DFT results

Q: What does DFT-r2SCAN give for tetragonal CoPrSi (space group P4/nmm)?
A: The mean Bader charge (Pr) is 1.25 e, the mean Bader charge (Co) is -0.56 e and the mean Bader charge (Si) is -0.69 e.

Task: estimate the DFT-r2SCAN result for orthorhombic Dy₂Rh₃Sn₅ (space group Cmc2₁).
Answer: mean Bader charge (Dy) 1.56 e, mean Bader charge (Rh) -1.18 e and mean Bader charge (Sn) 0.08 e

Q: What does r2SCAN+rVV10 give for triclinic Cl₈H₂IrTl (space group P1̄)?
A: The mean Bader charge (Tl) is 1.30 e, the mean Bader charge (Ir) is 1.10 e, the mean Bader charge (H) is 0.42 e and the mean Bader charge (Cl) is -0.40 e.

Q: What does r2SCAN+rVV10 give for triclinic C₁₂H₂₄MnN₁₀O₁₀ (space group P1̄)?
A: The mean Bader charge (Mn) is 1.61 e, the mean Bader charge (C) is 0.91 e, the mean Bader charge (O) is -1.27 e, the mean Bader charge (N) is -0.84 e and the mean Bader charge (H) is 0.36 e.

Task: estimate the DFT-r2SCAN result for hexagonal Ca₃Ge₂PdSn₃ (space group P6̄2m).
Answer: mean Bader charge (Ca) 1.38 e, mean Bader charge (Pd) -0.93 e, mean Bader charge (Sn) -0.22 e and mean Bader charge (Ge) -1.26 e

Task: estimate the DFT-r2SCAN result for MnPd2Ag (space group P4/mmm).
Answer: mean Bader charge (Mn) 0.86 e, mean Bader charge (Pd) -0.47 e and mean Bader charge (Ag) 0.08 e

Q: What does DFT-r2SCAN give for monoclinic Co₂Ge₄Sc₃ (space group C2/m)?
A: The mean Bader charge (Sc) is 1.54 e, the mean Bader charge (Co) is -0.44 e and the mean Bader charge (Ge) is -0.93 e.

Q: What does DFT-r2SCAN give for tetragonal In₃Sn₄ (space group I4/mmm)?
A: The mean Bader charge (In) is 0.05 e and the mean Bader charge (Sn) is -0.04 e.

Q: What does DFT-r2SCAN give for orthorhombic Al₃La₂Pt₅ (space group Ibam)?
A: The mean Bader charge (La) is 1.66 e, the mean Bader charge (Pt) is -1.81 e and the mean Bader charge (Al) is 1.91 e.

Task: estimate the DFT-r2SCAN result for tetragonal Ba₂Ga₄Ge₃In (space group P4̄m2).
Answer: mean Bader charge (Ba) 1.26 e, mean Bader charge (In) -0.15 e, mean Bader charge (Ga) -0.10 e and mean Bader charge (Ge) -0.65 e

Q: What does DFT-r2SCAN give for KYP2O7 (space group P21/c)?
A: The mean Bader charge (K) is 0.91 e, the mean Bader charge (Y) is 2.37 e, the mean Bader charge (P) is 3.88 e and the mean Bader charge (O) is -1.58 e.

Task: estimate the DFT-r2SCAN result for Na2AcCrH8 (space group P-3m1).
Answer: mean Bader charge (Na) 0.83 e, mean Bader charge (Ac) 2.10 e, mean Bader charge (Cr) 1.16 e and mean Bader charge (H) -0.62 e

Task: estimate the DFT-r2SCAN result for monoclinic AgCu₃ (space group C2/m).
Answer: mean Bader charge (Cu) 0.05 e and mean Bader charge (Ag) -0.16 e

Q: What does DFT-r2SCAN give for Ca2PtAlO6 (space group P21/c)?
A: The mean Bader charge (Ca) is 1.60 e, the mean Bader charge (Pt) is 1.78 e, the mean Bader charge (Al) is 2.60 e and the mean Bader charge (O) is -1.26 e.

Task: estimate the r2SCAN+U result for orthorhombic Bi₃CrO₇ (space group C222₁).
Answer: mean Bader charge (Bi) 2.08 e, mean Bader charge (Cr) 2.01 e and mean Bader charge (O) -1.18 e

Q: What does DFT-r2SCAN give for orthorhombic Au₄Ba₂Ge₅ (space group Fmmm)?
A: The mean Bader charge (Ba) is 1.34 e, the mean Bader charge (Au) is -0.70 e and the mean Bader charge (Ge) is 0.03 e.

Task: estimate the DFT-r2SCAN result for monoclinic Co₃Fe₂Ni₄ (space group C2/m).
Answer: mean Bader charge (Fe) 0.36 e, mean Bader charge (Co) 0.01 e and mean Bader charge (Ni) -0.18 e

Task: estimate the DFT-r2SCAN result for rhombohedral Al₈C₃N₄ (space group R3̄m).
Answer: mean Bader charge (Al) 2.43 e, mean Bader charge (C) -3.18 e and mean Bader charge (N) -2.47 e

Task: estimate the DFT-r2SCAN result for tetragonal Al₈Fe₄Sc (space group I4/mmm).
Answer: mean Bader charge (Sc) 1.51 e, mean Bader charge (Fe) -2.32 e and mean Bader charge (Al) 0.97 e

Task: estimate the DFT-r2SCAN result for MgPd2Ag6 (space group C2/m).
Answer: mean Bader charge (Mg) 1.59 e, mean Bader charge (Pd) -0.51 e and mean Bader charge (Ag) -0.09 e

Task: estimate the DFT-r2SCAN result for hexagonal B₂GaNb₄P (space group P6̄m2).
Answer: mean Bader charge (Nb) 1.28 e, mean Bader charge (Ga) -0.67 e, mean Bader charge (B) -1.61 e and mean Bader charge (P) -1.23 e

Task: estimate the DFT-r2SCAN result for Bi2In4S9 (space group P-3c1).
Answer: mean Bader charge (Bi) 1.41 e, mean Bader charge (In) 1.45 e and mean Bader charge (S) -0.96 e

Task: estimate the DFT-r2SCAN result for rhombohedral AgNi₃Zn₄ (space group R3̄m).
Answer: mean Bader charge (Ni) -0.24 e, mean Bader charge (Ag) -0.30 e and mean Bader charge (Zn) 0.25 e

Q: What does r2SCAN+rVV10 give for CaZrSb (space group P4/nmm)?
A: The mean Bader charge (Ca) is 1.35 e, the mean Bader charge (Zr) is 0.57 e and the mean Bader charge (Sb) is -1.92 e.